Computed values

compound	system	functional	remark	¹¹⁵In NMR quadrupolar coupling parameter C_Q [MHz]
InGaZnO4 (amorphous, quench rate = 3 K/ps)	In atom (bonded to 6 O; 3.36 Å from the defect) at an O vacancy holding two H (charge +2; as one H on metal and a hydroxyl; the missing O was bonded to 2 In and 1 Ga; nearest metals Ga at 1.9 Å, In at 2.0 Å, In at 2.3 Å, Ga at 3.3 Å and Zn at 3.6 Å)	LAK on r2SCAN geometries	such values missed their lab check, which had only other elements; a learned potential made the glass	-329